First-principles data

clean InAs(110), band of the antisymmetric C-H stretch of CH3 bonded to N (2 modes per cell) at the reacting site after the step SiMe3(NMe2) → SiMe3* + NMe2*, cell area 1.6 nm² by PBEsol (remark: not checked against measurements; the product may have lower forms; rough, from few k-points) -> IR intensity per cell summed over both in-plane directions 49 km/mol
OH-terminated amorphous InGaZnO4 (6.9 OH nm⁻²), band of the bend of OH bonded to two Zn (mixed with the bend of OH bonded to Ga; the higher in wavenumber of 2 such; one mode per cell) at the reacting site after the step O-H* + AlMe3 → O-AlMe2* + CH4, cell area 1.2 nm² by PBEsol (remark: not checked against measurements; one small patch, and a learned potential made the glass; the product may have lower forms) -> integrated IR absorption intensity per cell, polarised along the surface normal 0.0 km/mol
α-cristobalite SiO2(101) slab bearing 4.9 single silanols (≡Si-OH) per square nanometer of surface, band of the O-H stretch of OH bonded to Si (one mode per cell) at the reacting site before the step O-SiMe3* + InMe3 → O-InMe2* + SiMe4 (earlier: SiMe3(NMe2) binds at O-H and loses NMe2 as HNMe2), cell area 1.6 nm² by PBEsol (remark: not checked against measurements) -> integrated IR absorption intensity per cell, polarised along the surface normal 32 km/mol
hydroxylated monoclinic HfO2(-111) with terminal and bridging OH densities of 2.3 and 2.3 nm⁻² respectively, band of the rock of CH3 bonded to S (2 modes per cell) at the reacting site after the step OH* + MeSO3H → O3SMe* + H2O, cell area 1.3 nm² by r2SCAN+rVV10 (remark: not checked against measurements; the product may have lower forms) -> integrated IR absorption intensity per cell, polarised along the surface normal 9.1 km/mol
clean Si(111)(2×2) with adatoms, band of the Si-Ge stretch of GeH3 bonded to Si (mixed with the motion of the slab's own bonds; 2 modes per cell) at the reacting site after the step Ge2H6(g) → GeH3* + GeH3* (at an adatom and the nearest rest atom (bare Si and bare Si)), cell area 1.5 nm² by rev-vdW-DF2 (remark: not checked against measurements; the product may have lower forms; less sure, as it couples to atoms that were held) -> integrated IR absorption intensity per cell, polarised along the surface normal 4.3 km/mol
β-Si3N4(10-10) with 4.5 NH2 and 4.5 NH per nm², band of the rock of NH2 bonded to Si (the lower in wavenumber of 2 such; one mode per cell) at the reacting site after the step N-H* + Hf(NMe2)4 → N-Hf(NMe2)3* + HNMe2, 1.3 nm² cell by r2SCAN+rVV10 (remark: not checked against measurements; the product may have lower forms) -> integrated IR absorption intensity per cell, polarised along the surface normal 1.7 km/mol
clean Ru(0001), band of the Ti-Cl stretch of Cl bonded to Ti (mixed with the symmetric Ru-Ti stretch of Ti bonded to Cl and three Ru; one mode per cell) at the reacting site after the step TiCl2* → TiCl* + Cl* (earlier: TiCl4 dissociates at its bond to Cl, then the fragment gives Cl to the face), cell area 1.0 nm² by rev-vdW-DF2 (remark: not checked against measurements; the product may have lower forms) -> integrated IR absorption intensity per cell, polarised along the surface normal 58 km/mol
clean Mo(110), band of the Al-O stretch of O bonded to Al, C and two Mo (mixed with the skeletal bend at O bonded to Al, C and two Mo; skeletal bend at Mo bonded to Al, 10 Mo and O; the higher in wavenumber of 2 such; one mode per cell) at the reacting site after the step AlMe2(OiPr) → AlMe(OiPr)* + Me*, cell area 1.1 nm² by PBEsol (remark: not checked against measurements; the product may have lower forms) -> integrated IR absorption intensity per cell, polarised along the surface normal 0.3 km/mol
bare Al(111), band of the symmetric Si-C stretch of CH3 bonded to Si (one mode per cell) at the reacting site after the step SiMe3* → SiMe2* + Me* (earlier: SiMe3(NMe2) dissociates at its bond to NMe2), 1.1 nm² cell by PBEsol (remark: not checked against measurements; the product may have lower forms) -> integrated IR absorption intensity per cell, polarised along the surface normal 3.2 km/mol
hydrogen-terminated germanium (100)-(2×1) with one hydrogen atom at each end of every dimer, band of the bend of GeH bonded to three Ge (16 modes per cell), cell area 1.3 nm² by rev-vdW-DF2 (remark: not checked against measurements) -> integrated IR absorption intensity per cell, polarised along the surface normal 2.2 km/mol
hydroxylated α-Al2O3(0001) (15.3 bridging OH/nm²), band of the bend of OH bonded to two Al and Ti (the 2nd highest in wavenumber of 4 such; one mode per cell) at the reacting site after the step O-SiMe3* + TiCl4 → O-TiCl3* + SiMe3Cl (earlier: SiMe3(NMe2) binds at O-H and loses NMe2 as HNMe2), cell area 1.4 nm² by r2SCAN+rVV10 (remark: not checked against measurements; the product may have lower forms) -> integrated IR absorption intensity per cell, polarised along the surface normal 49 km/mol
Ir(111), with a quarter layer of O in fcc hollows (2×2), band of the bend of CH bonded to two C and Ru (mixed with the skeletal bend at CH bonded to two C and Ru; the 6th highest in wavenumber of 7 such; 11 modes per cell) at the reacting site after the step RuCp2 → C10H9Ru* + H* (RuCp2 dissociates at a C-H bond of a ring), cell area 1.0 nm² by PBEsol (remark: not checked against measurements; the product may have lower forms) -> integrated IR absorption intensity per cell, polarised along the surface normal 10 km/mol